{"compound": "Sb3GaSe3STe2", "system": "2D slab", "method": "DFT (PBEsol)", "remark": "doubtful", "electron affinity [eV]": 4.69}
{"compound": "zinc-blende GaN (110)", "space_group": "F-43m", "system": "thickness t = 8.1 Å", "method": "WC", "electron affinity [eV]": 4.11, "measured": "GaN (wurtzite, P63mc): electron affinity 4.1 eV (298 K)"}
{"compound": "ordered Mg0.5Zn0.5O (010)", "space_group": "Pmc21", "system": "thickness t = 16.8 Å", "method": "DFT (PBEsol)", "electron affinity [eV]": 3.52}
{"compound": "SrF2", "system": "(110) film, about 8 Å thick, with Ca for the outermost Sr", "method": "HSE06@PBE", "electron affinity [eV]": 1.02}
{"compound": "ilmenite-type NaNbO3 (10-11)", "system": "thickness t = 17.9 Å", "method": "DFT (r2SCAN)", "electron affinity [eV]": 2.57}
{"compound": "BAlAsBi (11-20)", "space_group": "R3m", "system": "thickness t = 5.9 Å", "method": "DFT-LDA", "electron affinity [eV]": 4.58}
{"compound": "GeSiN2O (100)", "space_group": "P21", "system": "thickness t = 14.5 Å", "method": "DFT (PBE)", "electron affinity [eV]": 3.86}
{"compound": "CdI2-type GeI2", "space_group": "P-3m1", "system": "2D slab, 1 monolayer", "method": "DFT-LDA", "electron affinity [eV]": 4.11}
{"compound": "Bi2Te3", "system": "sheet", "method": "DFT (PBE)", "electron affinity [eV]": 4.49}
{"compound": "2H-SnS2", "system": "2D slab, 1 monolayer", "method": "PBE+D3(BJ)", "electron affinity [eV]": 5.21, "measured": "SnS2 (P-3m1): electron affinity 4.2 eV"}
{"compound": "rhombohedral Bi", "space_group": "R-3m", "system": "(11-20) surface, 6.9 Å film", "method": "DFT (PBEsol)", "electron affinity [eV]": 4.17}
{"compound": "tetragonal LaVO4 (110)", "space_group": "I41/amd", "system": "thickness t = 5.3 Å", "method": "DFT (r2SCAN)", "electron affinity [eV]": 3.70}
{"compound": "lithium niobite (LiNbO2)", "system": "(11-20) slab, thickness t = 5.8 Å", "method": "DFT (PBE)", "electron affinity [eV]": 2.84}
{"compound": "zinc-blende Sn0.5Ge0.5 (110)", "system": "4.4 Å layer with hydrogen surface passivation", "method": "DFT (r2SCAN)", "electron affinity [eV]": 3.41}
{"compound": "Al6As5P (010)", "space_group": "Cm", "system": "thickness t = 12.1 Å", "method": "PBE+D3", "electron affinity [eV]": 4.31}
{"compound": "ordered HfSe0.75S1.25", "space_group": "Cm", "system": "2D slab, number of layers: 2", "method": "r²SCAN+rVV10", "electron affinity [eV]": 5.26}
{"compound": "Sn2SiC (11-20)", "space_group": "R3m", "system": "thickness t = 3.8 Å", "method": "DFT-LDA", "electron affinity [eV]": 4.40}
{"compound": "ordered Cd0.4Hg0.2Zn0.4S (11-20)", "space_group": "R3m", "system": "thickness t = 8.0 Å", "method": "DFT (PBEsol)", "electron affinity [eV]": 4.34}
{"compound": "ordered PtS1.5Te0.5", "system": "2D slab", "method": "PBE+D3(BJ)", "remark": "doubtful", "electron affinity [eV]": 4.82}
{"compound": "AlBN2", "system": "sheet", "method": "DFT-LDA", "electron affinity [eV]": 2.18}
{"compound": "MoTe4Br", "space_group": "P-1", "system": "2D slab, 1 monolayer", "method": "DFT-LDA", "electron affinity [eV]": 4.14}
{"compound": "MgSiN2 (11-20)", "space_group": "P3m1", "system": "thickness t = 9.3 Å", "method": "DFT (PBE)", "electron affinity [eV]": 3.02}
{"compound": "monoclinic ZrO2 (001)", "system": "thickness t = 5.2 Å", "method": "HSE06@PBE", "electron affinity [eV]": 2.43, "measured": "ZrO2 (phase not stated): electron affinity 2.07 eV"}
{"compound": "ZnSiN2 (11-20)", "space_group": "R3m", "system": "thickness t = 7.7 Å", "method": "DFT-LDA", "electron affinity [eV]": 4.42}
{"compound": "Ag2Se (010)", "space_group": "Cmcm", "system": "thickness t = 15.5 Å", "method": "DFT (PBEsol)", "electron affinity [eV]": 4.53}
{"compound": "ZnSiO3 (100)", "space_group": "C2/m", "system": "thickness t = 10.0 Å", "method": "DFT (PBE)", "electron affinity [eV]": 4.93}
{"compound": "ordered Al0.25Ga0.75Se0.5S0.5", "system": "2D slab", "method": "DFT (PBEsol)", "remark": "doubtful", "electron affinity [eV]": 3.78}
{"compound": "rock-salt LiCl", "space_group": "Fm-3m", "system": "(110) surface, 10.7 Å film", "method": "DFT (PBE)", "electron affinity [eV]": 1.63}
{"compound": "ZrS2 (010)", "space_group": "P21/c", "system": "thickness t = 9.5 Å", "method": "DFT (PBEsol)", "electron affinity [eV]": 3.39}
{"compound": "BiSb3Te6", "space_group": "Cm", "system": "2D slab, 1 monolayer", "method": "HSEsol", "electron affinity [eV]": 4.26}
{"compound": "SnGe2SeTe2 (010)", "space_group": "P3m1", "system": "thickness t = 6.3 Å", "method": "DFT (PBE)", "electron affinity [eV]": 4.23}
{"compound": "Sb2SeTe2", "system": "neutral Te-on-Se antisite (Te_Se) in a sheet, calculated in a cell of 35 atoms", "method": "DFT (r2SCAN)", "remark": "doubtful", "electron affinity [eV]": 4.39}